Co3Ni2Cu5 (space group #156), Pd at the Cu position (site 2 of 5), 20% Pd doping
functional: WC
near-Fermi-level density of states (DOS, window half-width ≈ 0.4 eV): 0.796 states/eV per atom
spin polarisation of the electronic states near the Fermi level: -51.48 %
total magnetization of the cell: 6.189 Bohr magnetons
maximum local spin moment: 1.761 Bohr magnetons

SrSeO4 (space group #63), (100) surface plane, d_slab = 11.2 Å
functional: HSE06 hybrid DFT
calculated lowest direct bandgap: 6.127 eV

Hf3Ti3C2N4 (space group #156), Zr at the Hf position (site 3 of 3), 1-in-12 replacement
functional: MS0
near-Fermi-level density of states (DOS, window half-width ≈ 0.4 eV): 0.305 states/eV per atom

Ti2PdS6 (space group P-1), sheet, 3 layers
functional: rVV10
electron affinity (EA): 5.45 eV

Cr4Rh4Ni5 (space group #87), (110) surface plane, d_slab = 6.5 Å
functional: DFT (PBEsol)
calculated band gap: 0.00 eV

ZrBrCl, 2D sheet
functional: r²SCAN+rVV10+SOC
remark: doubtful
electron affinity (EA): 3.10 eV

Nb4CoIr3Pb4 (space group #215)
functional: DFT (PBEsol)
electron effective mass m*: 0.25 m0

Ag3PS4 (space group Pmn21), C substituting for P, 1 in 4
functional: r2SCAN meta-GGA
cell parameter a: 7.499 angstrom
cell length b: 6.844 angstrom
c lattice constant: 6.491 angstrom
average distance from the impurity site to the 4 nearest atoms: 1.845 angstrom
ΔV_atom/V_atom: -3.006 %

Al5P2AsSb2 (space group #44)
functional: HSE06 hybrid DFT
calculated widest band gap in the vicinity of the Fermi level: 1.318 eV
calculated occupied-unoccupied gap: 1.318 eV

CuBiS2 (space group #43)
functional: r2SCAN meta-GGA
calculated band gap: 0.55 eV
measured: CuBiS2 (Pnma): band gap = 1.65 eV

MgBi2F12 (space group P-1), sheet, 1 layer
functional: r²SCAN+D3(BJ)
enthalpy of formation: -2.34 eV/atom

Y2CN2O2 (space group P-3m1), (11-20) surface, 5.5 Å film
functional: HSE06 hybrid DFT
electron affinity (EA): 1.35 eV

PtTe (space group R-3m), Be substituting for Pt, 1 in 14
functional: HSE06 hybrid DFT
remark: doubtful: it includes the strain energy of another functional's geometry
substitutional energy: 1.51 eV

Ta2O5 (space group Cmcm), neutral O vacancy (site 2 of 3), 42-atom cell, O-rich
functional: BLYP
remark: doubtful: it includes the strain energy of another functional's geometry
E_form: 5.73 eV

InAlBP3 (space group P3m1), (11-20) surface, 5.6 Å film
functional: GW (G0W0@r²SCAN)
calculated lowest direct bandgap: 1.754 eV

CuBSSe (space group #24), Si at the B position, 1-in-10 replacement
functional: r2SCAN meta-GGA
calculated widest band gap in the vicinity of the Fermi level: 1.641 eV
calculated occupied-unoccupied gap: 0.000 eV

Y6RhTe2 (space group #157), Cl at the Te position, 1-in-6 replacement
functional: DFT (PBEsol)
substitutional energy: 0.93 eV

Ba4Ta2O9 (space group #176)
functional: BLYP
remark: doubtful: it includes the strain energy of another functional's geometry
enthalpy of formation: -3.14 eV/atom

Ga8PGeAs5Sb (space group #1), middle pair
functional: r2SCAN meta-GGA
remark: doubtful: the reference from which the result counts may be unsound
pair interaction energy (negative = attractive): 0.037 eV

TlCuBiCl6 (space group #5), (100) surface plane, d_slab = 3.5 Å
functional: HSE06 hybrid DFT
electron affinity (EA): 5.00 eV

MnGa2O4 (space group #12), (010) surface plane, d_slab = 4.5 Å
functional: r²SCAN+rVV10
remark: not the ground state
net magnetic moment μ: 0.71 μ_B/atom

Co2Pt5Ni5 (space group #12)
functional: HSEsol
maximum local spin moment: 2.307 Bohr magnetons

TaVPd10 (space group #12)
functional: r2SCAN meta-GGA
atomic volume: 15.0 Å3/atom

AgNCO (space group #11), 2D sheet, 3 layers thick
functional: rVV10
ionisation energy: 7.43 eV